Simulation summary

With transition-state theory on RPBE//r2SCAN+rVV10, we obtain for the reaction O-HfCl3* + MeOH → O-HfCl2(OMe)* + HCl (co-reactant's ligand exchange; following O-H* + HfCl4 → O-HfCl3* + HCl; the grafted Hf is bonded to one O and one OH of the surface) on silanol-terminated SiO2(101) in the α-cristobalite structure, α_OH = 4.9 OH/nm² (single silanols only) (1.63 nm² cell) (remark: r2SCAN+rVV10 missed its lab check on barriers; the products lie above the transition state) a log10 r (r in s⁻¹ per free site), from the gas phase at 1 Torr and 200 °C of -3.5, a log10 r (r in s⁻¹ per free site), from the gas phase at 1 Torr and 300 °C of -2.8, a log10 r (r in s⁻¹ per free site), from the gas phase at 1 Torr and 400 °C of -2.2, a log10 of the rate coefficient in s⁻¹ for crossing the barrier out of the adsorbed state at 100 °C of 2.1, a log10 of the rate coefficient in s⁻¹ for crossing the barrier out of the adsorbed state at 200 °C of 4.3 and a log10 of the rate coefficient in s⁻¹ for crossing the barrier out of the adsorbed state at 300 °C of 5.8.
With transition-state theory on RPBE//r2SCAN+rVV10, we obtain for the reaction SiH4(g) + Cl* → H* + SiH3Cl(g) (exchange with a surface group; the two bonds swap partners) at a surface Si atom on Cl-passivated Si(001)-(2×1) with +3.0% biaxial in-plane strain (2.51 nm² cell) (remark: not checked against measurements) a log10 r (r in s⁻¹ per free site), from the gas phase at 1 Torr and 400 °C of -12.7, a log10 r (r in s⁻¹ per free site), from the gas phase at 1 Torr and 600 °C of -9.0, a log10 r (r in s⁻¹ per free site), from the gas phase at 1 Torr and 800 °C of -6.7 and a log10 r (r in s⁻¹ per free site), from the gas phase at 1 Torr and 1000 °C of -5.0.